C₁₅H₂₀N₂O [#9]
functional: r²SCAN+rVV10
effective mass of holes at an angle of 6° to [101]: 20 m0
hole effective mass along b: 48 m0

Sc₁₂MgIn₃ [#123]
functional: DFT-r2SCAN
plasma energy: 2.48 eV
v_F,rms: 2.76 ×10⁵ m/s
interconnect figure of merit ρλ: 24.2 ×10⁻¹⁶ Ω m²
smallest principal plasma frequency: 2.14 eV
largest principal value of ω_p: 2.63 eV
ρ_0λ along the best axis: 21.5 ×10⁻¹⁶ Ω m²

Pt₃AgGa₂ [#123]
functional: DFT-r2SCAN
silver electric field gradient (V_zz): -1.63 ×10²¹ V/m²
Ag quadrupolar asymmetry parameter η_Q: 0.00
gallium electric field gradient (V_zz): -3.19 ×10²¹ V/m²
Ga quadrupolar asymmetry parameter η_Q: 0.00
size of the Ga NMR quadrupolar coupling C_Q: 13.2 MHz
highest pure quadrupole resonance frequency of gallium: 6.60 MHz

CdIn₄Sb₄Se [#160]
functional: r²SCAN+rVV10
bulk elastic modulus: 46 GPa